Computed values

crystal; symmetry; method; result; observed
Li4Ge4Te3Se3; Cm, No. 8; r²SCAN+rVV10; "density 4.92 g cm⁻³; E_compound − E_competing phases 62 meV atom⁻¹; E_coh 3.36 eV/atom"; -
CaSnN2; P63/mmc; DFT (r2SCAN); "density 5.93 g cm⁻³; E_compound − E_competing phases 48 meV atom⁻¹; E_coh 4.29 eV/atom"; -
NbIrAs; Pnma, No. 62; DFT-PBE; "density 12.57 g cm⁻³; E_compound − E_competing phases 220 meV atom⁻¹; E_coh 6.18 eV/atom; DOS at the Fermi level 0.83 per eV per atom"; -
Cs2Rb3AgSb2; R-3m, No. 166; r²SCAN+rVV10; "density 4.34 g cm⁻³; E_compound − E_competing phases -2 meV atom⁻¹; E_coh 2.14 eV/atom"; -
KPd2As2; C2/m, No. 12; r²SCAN+rVV10; "density 5.82 g cm⁻³; E_compound − E_competing phases 1 meV atom⁻¹; E_coh 3.69 eV/atom; DOS at the Fermi level 0.28 per eV per atom"; -
Mo2TcAl2Si4; I4/mmm, No. 139; DFT-PBEsol; "density 6.21 g cm⁻³; DOS at the Fermi level 0.47 per eV per atom"; -
barium metaniobate; P-31m, No. 162; DFT (r2SCAN); "density 4.95 g cm⁻³; E_compound − E_competing phases 16 meV atom⁻¹; E_coh 6.65 eV/atom"; BaNb2O6 (orthorhombic): density 5.44 g/cm³ (298 K)
LiTmSn2; Cmcm, No. 63; DFT (r2SCAN); "density 7.51 g cm⁻³; E_compound − E_competing phases 157 meV atom⁻¹; DOS at the Fermi level 0.35 per eV per atom"; -
HfSeS; P3m1, No. 156; r²SCAN+D4; "density 6.61 g cm⁻³; E_compound − E_competing phases 2 meV atom⁻¹"; -
Mg4In3N; P-3m1; DFT (r2SCAN); "density 4.76 g cm⁻³; E_compound − E_competing phases 37 meV atom⁻¹; E_coh 2.69 eV/atom; DOS at the Fermi level 0.27 per eV per atom"; -
Pt4SnB2; I4/mcm; DFT (r2SCAN); "density 14.44 g cm⁻³; E_compound − E_competing phases 145 meV atom⁻¹; E_coh 5.69 eV/atom; DOS at the Fermi level 0.42 per eV per atom"; -
Hg2Mo3Te3; Cmcm, No. 63; r²SCAN+rVV10; "density 8.21 g cm⁻³; E_coh 3.54 eV/atom; DOS at the Fermi level 0.311 per eV per atom"; -